DFT results

Crystal  System  Theory  Remark  Lower limit of log10 of the uptake rate on oxidised Cu over that on SiO2 at 150 °C  Lower limit of log10 of the uptake rate on oxidised Cu over that on SiO2 at 250 °C  Lower limit of log10 of the uptake rate on oxidised Cu over that on SiO2 at 350 °C  Upper limit of log10 of the uptake rate on oxidised Cu over that on SiO2 at 150 °C  Upper limit of log10 of the uptake rate on oxidised Cu over that on SiO2 at 250 °C  Upper limit of log10 of the uptake rate on oxidised Cu over that on SiO2 at 350 °C
Cu2O(100) with 5.6 bridging OH per nm² (a model of copper's native oxide) versus amorphous SiO2 with 4.1 OH per nm²  initial uptake of (1,3-cyclohexadiene)(p-cymene)ruthenium with no inhibitor, precursor at 10 Pa  transition-state theory on rev-vdW-DF2//r2SCAN+rVV10 (no better than guessing on published processes)  this method missed its lab check on sticking probabilities; first steps on ideal surfaces, not a film's selectivity; one patch of a glass that a learned potential made; the limits are for a further step that takes 1 s or no time; the slab has a lower form; this approach missed its lab check on selectivity; uptake on SiO2 may be too low; uptake on oxidised Cu may be too low  -16.6  -16.0  -15.1  -1.9  1.0  2.2